DFT results

| crystal | symmetry | method | lowest optical phonon at the zone centre (negative if imaginary) [cm⁻¹] |
|---|---|---|---|
| tetragonal Zr8AlGa | P4/m, No. 83 | r²SCAN | 61.72 |